compound, case, method, elastic constant C44 [GPa], Poisson's ratio (Hill average), longitudinal speed of sound in a polycrystal [km/s], transverse speed of sound in a polycrystal [km/s], elastic Debye temperature [K]
gamma′-NbCo3, P = 7.5 GPa, DFT (PBEsol), 201.4, 0.271, 7.181, 4.025, 596.3